The C-N pair (C_N–N_O) in sinoite (Si2N2O) (charge -1, spin 1/2, about C1 symmetry, nucleus: Si with 1 O at 1.63 Å, 2 N at 1.72 to 1.74 Å and 1 C at 1.79 Å, 1.79 Å from the atom with the most spin) was studied in r2SCAN on HSE06 geometries (remark: the isotropic part lacks core polarization), where its isotropic part of the ²⁹Si hyperfine tensor equals 37.5 MHz and its silicon-29 dipolar hyperfine coupling constant (A∥ − A_iso)/2 equals -1.61 MHz.
a Pb adatom on Ir(111) was studied in RPBE (remark: the same calculation in r2SCAN+rVV10 missed its lab check on metal adatoms), where its adsorption energy relative to the free atom (negative = bound) equals -3.782 eV.
Mo migration by the vacancy mechanism in Au (Fm-3m) (path: the lowest for long-range travel, on Au's site, paired with a vacancy of Au) was studied in PBEsol (remark: this method missed its lab check), where its migration barrier at a hydrostatic volumetric strain of -1.5% equals 1.623 eV, its migration barrier at a hydrostatic volumetric strain of +1.5% equals 1.498 eV, its minimum hopping barrier among orientations at ε_biaxial = +2% in the (111) plane equals 1.511 eV, its Em under [100] uniaxial stress at -1% strain (most favourable orientation) equals 1.534 eV and its Em under [100] uniaxial stress at +1% strain (most favourable orientation) equals 1.494 eV.
Within r2SCAN, an O atom (bonded to 1 Ga and 2 Zn; to 2 Ga and 2 Zn without the defect; 3.19 Å from the defect) at an O vacancy (charge 0; the missing O was bonded to 1 Ga and 2 Zn; nearest metals Ga at 1.5 Å, Zn at 1.6 Å, Zn at 1.8 Å, Zn at 2.9 Å and Zn at 3.8 Å) in Ga-Zn-O in the amorphous phase (Ga:Zn at. ratio 1:1) (remark: not checked against measurements; a learned potential made the glass; with the core hole its sign may differ) is found to have an O 1s binding energy shift in the initial-state approximation, relative to the O mean in the pristine film of -0.13 eV and an initial-state O 1s core-level binding energy shift relative to the same atom in the defect-free structure of 0.00 eV.
Within PBEsol on HSE06 geometries, the As-Ga pair (As_Ga–Ga_As) in zinc-blende GaAs (charge +1, spin 1/2, about Cs symmetry, nucleus: Ga with 4 As at 2.45 to 2.47 Å, 6.17 Å from the atom with the most spin, mean of 2 alike) (remark: probably depends on the cell's size; sensitive to the k-mesh; the isotropic part lacks core polarization) is found to have a ⁶⁹Ga isotropic hyperfine coupling of 15.6 MHz and a b(⁶⁹Ga) (axial hf term, A∥ = a + 2b) of 5.61 MHz.
Within ωB97M-V//ωB97X-D3(BJ), gaseous LaCp(SH) (name: (cyclopentadienyl)(sulfanyl)lanthanum) (remark: not checked against measurements) is found to have an adiabatic ionisation energy of 4.94 eV.
Within PBEsol, the band of the bend of OH bonded to two Al (mixed with the bend of OH bonded to two Al and Mo; the highest in wavenumber of 7 such; one mode per cell) at the reacting site before the step O-H* + (O)2MoF4* → (O)3MoF3* + HF (earlier: MoF6 binds at O-H and loses F as HF, then the grafted group loses F as HF to another O-H) on hydroxylated α-Al2O3(0001) surface with 15.3 bridging OH groups per nm² (1.4 nm² supercell) (remark: not checked against measurements) is found to have an IR intensity per cell with the field normal to the surface of 0.8 km/mol.
Intact adsorbed H2O on AlN(0001) with 3/4 ML of F (1 ML = one per top-layer Al atom) (adsorbed at a surface density of 1.00 × 10¹⁴ per cm²) was studied in r2SCAN on r2SCAN+rVV10 geometries (remark: the slab has an unscreened polarization field; a bond of the surface opens), where its vacuum-level shift upon adsorption (vs. the adsorbate-free surface) equals 0.22 eV.
The reaction O-WF3(OH)2* + H2O → O-WF2(OH)3* + HF (co-reactant's ligand exchange; following O-H* + WF6 → O-WF5* + HF and then O-WF5* + H2O → O-WF4(OH)* + HF and then O-WF4(OH)* + H2O → O-WF3(OH)2* + HF; the grafted W is bonded to one O of the surface) on OH-terminated α-cristobalite SiO2(101) with 4.9 OH nm⁻² as single silanols (1.63 nm² surface cell) was studied in r2SCAN+rVV10 (remark: charges from the smooth valence density), where its AIM charge of the reacting W atom in the transition structure equals 3.19 e, its AIM charge of the reacting F atom in the transition structure equals -0.79 e, its AIM charge of the reacting O atom in the transition structure equals -1.26 e and its AIM charge of the reacting H atom in the transition structure equals 0.69 e.
Within HSE06, interstitial H near the HfO2/Ge(001) interface (5.3 Å inside the Ge at interface 2, the lower (001) face against HfO2, bonds to 2 Ge in the +1 charge state and to 1 Ge in the -1 charge state) (remark: one site in one model; a metastable level; this method missed its lab check) is found to have a Fermi energy relative to the Ge VBM at which charge states 0 and -1 are equally stable of 0.22 eV, an E_CBM(Ge) − ε(0/-1) of 0.44 eV, a (0/-1) charge transition level above the VBM of amorphous HfO2 of 2.08 eV and an Ec − E(0/-1), amorphous HfO2 of 3.48 eV.
The band of the Si-H stretch of SiH bonded to three Si (4 modes per cell) beside the reacting site before the step SiCl4(g) → SiCl3* + Cl* (at two bonded surface atoms (bare Si and bare Si)) on otherwise H-covered Si(110) (1.3 nm² cell) was studied in r2SCAN+rVV10 (remark: not checked against measurements), where its IR intensity per cell with the field normal to the surface equals 37 km/mol.
Zn migration by the interstitial mechanism in Ti2N (P42/mnm) was studied in PBEsol on r2SCAN geometries (remark: not checked against measurements), where its migration energy along [001] equals 0.11 eV, its 3D migration barrier equals 2.77 eV and its transition-state solution energy of Zn, highest saddle, vs. elemental bulk Zn equals 3.92 eV.
bilayer MgI2 with parallel AbC AbC stacking (site letters run upward through the stack, cations lowercase and anions uppercase) was studied in HSE06 on r2SCAN+rVV10 geometries (remark: not checked against measurements), where its calculated band gap Eg equals 4.54 eV.
the elementary step SiHI2* + * → SiI2* + H* on Mo5Si3(110) with Si termination was studied in harmonic transition-state theory on optB88-vdW//rev-vdW-DF2 (remark: the same calculation in rev-vdW-DF2 missed its lab check on barriers), where its 200 °C forward rate constant, log10(k/s⁻¹) equals 6.7, its 300 °C forward rate constant, log10(k/s⁻¹) equals 7.9, its 400 °C forward rate constant, log10(k/s⁻¹) equals 8.7 and its log10 of the site-normalized backward rate constant in s⁻¹ at unit coverages, 300 °C equals 6.0.
Within r2SCAN+rVV10, a Cl atom (bonded to W, and to Rh of the surface; one of 2 alike) of intact adsorbed WCl5 on bare Rh(111) (coverage 1.01 per nm²) (remark: includes a rearrangement of the slab; may be in another magnetic state; at best metastable, as a reacted form is lower) is found to have a bond distance R(Cl–W) of 2.39 Å, an adsorbate–surface Cl–Rh bond length of 2.37 Å and a height relative to the topmost heavy atom of the surface before adsorption of 2.5 Å.
The band of the antisymmetric C-H stretch of CH3 bonded to N (the lower in wavenumber of 2 such; 2 modes per cell) at the reacting site before the step O-H* + O-SiMe2(NMe2)* → (O)2SiMe2* + HNMe2 (earlier: SiMe2(NMe2)2 binds at O-H and loses NMe2 as HNMe2) on amorphous InGaZnO4 with 6.9 OH per nm² (1.2 nm² cell) was studied in PBEsol (remark: one small patch, and a learned potential made the glass), where its average length of the bonds undergoing the stretching vibration equals 1.107 Å.
Within r2SCAN+rVV10, a free-standing (0001) film of 7 cation layers cut from α (corundum, R-3c) Al2O3 (indexed on a 4.8 × 4.8 × 13.0 Å cell, 2×2 cell, bare, doped with 1 La for Al per 78 Å² cell, dopants in the outermost cation layer) (remark: not checked against measurements) is found to have a solution energy (taking up hexagonal La2O3 and giving off corundum) of -0.221 eV per La and a doping-induced change in the vacuum level difference (dopant-side surface minus opposite surface) of -1.43 eV.
Within HSE06, a near-interface carbon interstitial in Al2O3/4H-SiC(0001) (4.4 Å deep in the 4H-SiC from interface 1, Si face (0001) in contact with Al2O3, bonds to 1 C + 2 Si in charge state +2, to 1 C + 3 Si in charge state -2) (remark: one site in one model; this method missed its lab check) is found to have a vertical (+1 → 0) level relative to the valence band maximum of 4H-SiC of 2.23 eV, an ionic relaxation energy in charge state 0 after a vertical transition from charge state +1 of 0.61 eV, a vertical (0 → +1) level relative to the valence band maximum of 4H-SiC of 1.09 eV, an ionic relaxation energy in charge state +1 after a vertical transition from charge state 0 of 0.52 eV and a configuration-coordinate difference ΔQ between the +1 and 0 charge states of 1.6 amu^½ Å.
Within r2SCAN + harmonic transition-state theory, an O vacancy near the interface of SiO2 on polar GaN surfaces (1.1 Å into the amorphous SiO2 from interface 2, the N face, (000-1), of GaN against SiO2, total charge 0, reaction: Si-Si + H2O → Si-OH + H-Si) (remark: one path at one site in one model; an end point may not be fully relaxed; only H's modes are counted; no tunnelling; not checked against measurements) is found to have a factor by which the forward reaction is faster with hydrogen than with deuterium at 125 °C of 4.5 and a factor by which the forward reaction is faster with hydrogen than with deuterium at 400 °C of 2.6.
Within PBEsol on HSE06 geometries, an O vacancy (charge 0; 5.2 Å into the amorphous Al2O3 from the interface; nearest its centre are Al at 1.9 Å, Al at 2.1 Å and Al at 2.1 Å) in a stack of amorphous SiO2 capped with amorphous Al2O3 (remark: atoms' shifts narrowly missed their lab check; one small model of the interface) is found to have an initial-state Al 2p binding energy shift due to the defect, for a single atom 3.0 Å from the defect centre of -0.07 eV, an initial-state O 1s binding energy shift due to the defect, for a single atom 3.1 Å from the defect centre of -0.22 eV, an initial-state O 1s binding energy shift due to the defect, for a single atom 3.2 Å from the defect centre of 0.10 eV, an initial-state Al 2p binding energy shift due to the defect, for a single atom 3.3 Å from the defect centre of 0.09 eV and an initial-state O 1s binding energy shift due to the defect, for a single atom 3.3 Å from the defect centre of -0.02 eV.
GeTe (R3m) (polar rhombohedral structure, in uniaxial strain normal to (11-20), lateral lattice held) was studied in r2SCAN (remark: past the first instability in r2SCAN), where its lowest phonon frequency at 6% tensile strain (small-supercell wavevectors, translational modes excluded, negative if imaginary) equals 1.29 THz, its lowest phonon frequency at 12% tensile strain (small-supercell wavevectors, translational modes excluded, negative if imaginary) equals -0.95 THz and its lowest phonon frequency at 21% tensile strain (small-supercell wavevectors, translational modes excluded, negative if imaginary) equals -2.27 THz.
The Fe-N pair (Fe_Ga–N_O) in β-Ga2O3 (C2/m) (charge +1, spin 5/2, on the Ga site with 6 O at a mean 2.00 Å and the O site with 3 Ga at a mean 1.87 Å, about Cs symmetry, nucleus: O with 3 Ga at 1.87 to 2.09 Å and 1 Fe at 2.01 Å, 2.01 Å from the atom with the most spin) was studied in r2SCAN on HSE06 geometries (remark: in a test radical the isotropic part was over 25% off the all-electron value), where its ¹⁷O isotropic hyperfine coupling constant equals -12.2 MHz and its axial component of the ¹⁷O hyperfine tensor, (A∥ − A_iso)/2 equals -3.41 MHz.
An In atom (neighbours O at 2.06, 2.10, 2.18 and 2.29 Å; H at 1.74 Å; nearest metal In at 3.20 Å; 1.74 Å from the defect) at an O vacancy holding one H (charge -1; as H on metal; the missing O was bonded to 4 In; nearest metals In at 1.7 Å, In at 2.3 Å, In at 2.4 Å, In at 2.7 Å and In at 3.2 Å) in In-Ga-O in the amorphous phase (In:Ga at. ratio 3:1) was studied in r2SCAN ΔSCF (remark: not checked against measurements; a learned potential made the glass; it may ionize in a larger cell; metals trap two of the electrons, and in HSE06 such forms are almost never as stable as charge +1; without the cell's charged background, about 0.2 eV higher per unit of positive charge), where its ΔBE(In 3d) relative to the In mean in the defect-free film equals -0.51 eV.
Ir on As's site in As2Se3 (C2/m) (on the 4i site with 6 Se neighbours at a mean 2.68 Å, in the growth that favours it most, with chemical potentials relative to the elements of -1.58 eV for Ir and -0.31 eV for As) was studied in r2SCAN+rVV10 with HSE06 band edges (remark: not checked against measurements), where its defect formation energy ΔHD,q (q = 0, EF = EV) equals 0.63 eV and its defect formation energy E^f for a mid-gap Fermi level equals 0.63 eV.
CH3CH2CH3 adsorbed on Pt(111) was studied in detailed balance with unit sticking on rev-vdW-DF2 (remark: this method missed its lab check on binding energies), where its log10(kd/s⁻¹) for desorption at 200 °C equals 10.9, its log10(kd/s⁻¹) for desorption at 300 °C equals 11.6 and its log10(kd/s⁻¹) for desorption at 400 °C equals 12.0.
Os diffusion via vacancies in Ta2AlC (P63/mmc) (Al-site substitutional–vacancy pair, vacancy also on the Al site) was studied in RPBE on r2SCAN geometries (remark: the same calculation in r2SCAN missed its lab check), where its activation energy of diffusion at a fixed vacancy concentration equals 1.05 eV.
An O atom (bonded to 2 Si at 1.62 Å with an angle of 175°; 4.9 Å from the defect's centre; 0.5 Å into the amorphous Si4O5N2 from the interface) at an O vacancy (charge 0; 4.7 Å into the amorphous Si4O5N2 from the interface) in a stack of Si4O5N2/Si(001) was studied in HSE06 (remark: one small model of the interface), where its ground-state IAO charge of O equals -0.90 e.
the reaction AlI3* → AlI2* + I* on Al/Ir-terminated IrAl(110) precovered with 9.8 F per nm² (1.02 nm² cell) was studied in optB88-vdW//rev-vdW-DF2 (remark: the same calculation in rev-vdW-DF2 missed its lab check on clean surfaces' barriers; the layer has a lower arrangement that the search missed; the barrier may be too high, as the path starts above the reactants' lowest state; the saddle has no imaginary mode on a rigid slab; the surface itself rearranges; the layer rearranges into a higher form than its reference, and a lower one may exist; the search may have missed a lower arrangement of the layer; may include a further rebuilding of the surface), where its apparent activation energy relative to the gas-phase reactant equals -2.89 eV.
Within HSE06 (relaxed in HSE06), oxygen interstitial (O_i) in amorphous Ga-Zn oxide with Ga:Zn = 2:1 (remark: a learned potential made the glass; not checked against measurements, and a related check on crystals missed) is found to have a standard deviation of the ε(0/-2) transition level across defect sites of 0.19 eV, a standard deviation of the ε(0/-1) transition level across defect sites of 0.26 eV, a standard deviation of the ε(-1/-2) transition level across defect sites of 0.35 eV, an intersite standard deviation of the height of the (0/-2) level above the top of the valence band of 0.31 eV, an intersite standard deviation of the height of the (0/-1) level above the top of the valence band of 0.40 eV and an intersite standard deviation of the height of the (-1/-2) level above the top of the valence band of 0.36 eV.
Within harmonic transition-state theory on optB88-vdW//rev-vdW-DF2, the dissociation of RuH2(PF3)4* into RuH(PF3)4* and H* on the Al-terminated RuAl(100) surface precovered with 14.9 Al atoms/nm² (1.61 nm² surface supercell) (remark: the same calculation in rev-vdW-DF2 missed its lab check on clean surfaces' barriers; the layer is metastable; may be too fast, as any rise to the separated fragments isn't counted) is found to have a 200 °C forward rate constant, log10(k/s⁻¹) of 11.2, a 300 °C forward rate constant, log10(k/s⁻¹) of 11.6, a 400 °C forward rate constant, log10(k/s⁻¹) of 11.8 and a common logarithm of the reaction probability per molecule striking the surface from the gas at 300 °C of -0.1.
An O atom (bonded to 3 In and 1 Zn; 3.38 Å from the defect) at an O vacancy (charge +2; the missing O was bonded to 3 In; nearest metals In at 2.2 Å, In at 2.4 Å, In at 2.7 Å, Ga at 2.8 Å and Zn at 3.3 Å) in amorphous mixed oxide of indium, gallium and zinc in the atomic proportions 2:3:1 was studied in LAK on r2SCAN geometries (remark: such values missed their lab check; a learned potential made the glass), where its NQCC C_Q for ¹⁷O equals -2.02 MHz.
The In-Sc pair (In_Hf–Sc_Hf) in monoclinic HfO2 (charge -1, spin 1/2, about C1 symmetry, nucleus: In with 7 O at 2.10 to 2.40 Å, part of the defect, 2.4 Å from the atom with the most spin) was studied in r2SCAN on HSE06 geometries (remark: a lower, rearranged state exists; the isotropic part lacks core polarization), where its isotropic hyperfine coupling constant a_iso for ¹¹⁵In equals -145 MHz and its axial component of the ¹¹⁵In hyperfine tensor, (A∥ − a_iso)/2 equals 3.48 MHz.